{"compound": "KSO4", "space_group": "P-1", "system": "F-on-O substitution (site 4 of 4), on 1 of 16 sublattice sites", "method": "SCAN+rVV10", "calculated widest band gap in the vicinity of the Fermi level [eV]": 3.636, "calculated occupied-unoccupied gap [eV]": 0.874}
{"compound": "CdZnS2", "space_group": "Pmc21", "system": "(110) surface, 3.4 Å film", "method": "N12", "calculated Eg (direct) [eV]": 2.567}
{"compound": "SnSb2Te4", "space_group": "R-3m", "system": "Hg-on-Sb substitution, on 1 of 8 sublattice sites", "method": "rMS-RPBEl", "remark": "doubtful: it includes the strain energy of another functional's geometry", "ΔE_sub [eV]": 0.28}
{"compound": "NbCuSe2", "space_group": "P6_3mc", "system": "(11-20) surface, 7.0 Å thick film", "method": "r²SCAN", "N(E) within ~0.2 eV of EF [states/eV per atom]": 0.195}
{"compound": "Gd2Cl3", "space_group": "C2/m", "system": "neutral Gd vacancy defect (5-fold site), 30-atom supercell", "observed": "undoped Gd2Cl3 (C2/m): band gap = 0.85 eV (electrical measurements)", "method": "HSE06+SOC", "calculated widest band gap in the vicinity of the Fermi level [eV]": 0.771, "calculated occupied-unoccupied gap [eV]": 0.771}
{"compound": "SrSb2", "space_group": "P2_1/m", "system": "(010) surface, 10.8 Å thick film", "method": "HSE06", "work function φ [eV]": 3.83}
{"compound": "Ti5O9", "space_group": "P-1", "system": "C substituting for O (site 8 of 9), 1 in 18", "method": "r²SCAN", "a-axis lattice constant [Å]": 5.626, "lattice parameter b [Å]": 7.092, "c-axis lattice parameter [Å]": 8.462, "average bond length at the dopant site (3 nearest neighbors) [Å]": 1.898, "volume change per atom [%]": 0.336}
{"compound": "Hf3Zr2CN4", "space_group": "I4mm", "system": "(110) surface, 4.5 Å thick film", "method": "r²SCAN", "N(E) within ~0.2 eV of EF [states/eV per atom]": 0.475}
{"compound": "TiAl3", "system": "(111)-oriented film, about 11 Å thick, with platinum in place of the outermost aluminum", "method": "HSE06", "calculated bandgap [eV]": 0.00}
{"compound": "SnGe3Si2N8", "space_group": "R-3m", "method": "DSH", "calculated widest band gap in the vicinity of the Fermi level [eV]": 3.129, "calculated occupied-unoccupied gap [eV]": 3.129}
{"compound": "La5GeSi2", "space_group": "Fmmm", "system": "neutral Si on the Ge site, 32-atom supercell", "method": "PBEsol", "N(E) within ~0.4 eV of EF [states/eV per atom]": 0.936}
{"compound": "VTeSe4", "system": "Br-on-Se substitution (site 2 of 2) in a sheet, on 1 of 24 sublattice sites", "method": "PBEsol", "work function φ [eV]": 5.18}